Simulation summary

Nb2Ru3Ag (space group R-3m, no. 166), same cell size and shape as Nb2Co3Ag by DFT-LDA => DOS within ~0.2 eV of E_F 1.534 states/eV per atom
LiVS2 (space group P-3m1) by DFT (PBE) (remark: doubtful) => DOS within ~0.2 eV of E_F 0.450 states/eV per atom, average Fermi velocity 2.873 10⁵ m/s
PbSnAs2 (space group P-6m2, no. 187) by DFT-LDA (remark: doubtful) => DOS within ~0.2 eV of E_F 0.252 states/eV per atom
PtSi (space group Pmmn, no. 59) by r2SCAN meta-GGA => DOS within ~0.2 eV of E_F 0.122 states/eV per atom
CuInSb (space group I4mm, no. 107) by DFT-LDA (remark: doubtful) => DOS within ~0.2 eV of E_F 0.422 states/eV per atom, average Fermi velocity 8.559 10⁵ m/s
GeTi3C3Sn (space group P3m1), on the lattice of GeNb3C3Sn by rev-vdW-DF2 => DOS within ~0.2 eV of E_F 0.406 states/eV per atom
SnC (space group Fm-3m) by DFT (PBE) => DOS within ~0.2 eV of E_F 0.456 states/eV per atom, average Fermi velocity 6.617 10⁵ m/s, arithmetic mean of the Voigt and Reuss shear moduli 81.22 GPa, Hill-averaged Young's modulus 199.0 GPa, elastic tensor component C11 210.5 GPa, elastic tensor component C12 75.56 GPa
LaCo2As2 (space group I4/mmm), on the lattice of LaPd2As2 by DFT (PBE) => DOS within ~0.2 eV of E_F 0.650 states/eV per atom, spin polarisation near the Fermi level -10.04 %, largest atomic spin magnetic moment 1.000 μB, Drude ħω_p (rms average over x, y and z) 3.501 eV, intraband plasma energy for polarisation parallel to the basal plane 3.319 eV, Drude plasma frequency for light polarized along c 3.838 eV